DFT results

crystal	symmetry	method	result
MoIn₄	Im3̄m	DFT (r2SCAN)	states at the Fermi level 0.067 per eV per atom
indium orthoarsenate (InAsO₄)	I4₁/a	hybrid DFT (HSE06)	calculated band gap 3.42 eV
Y₃Rh₃InSn₂	Amm2	DFT (r2SCAN)	colour CIELAB (L*) 74; colour CIELAB (a*) -1; colour CIELAB (b*) -2; colour CIELAB (C*) 2
AlSb2Te2BrCl4	C2/c	r2SCAN+rVV10	hole mass (along b) 0.48 m_e; hole mass (along c) 0.71 m_e; hole mass (normal to the bc plane) 25 m_e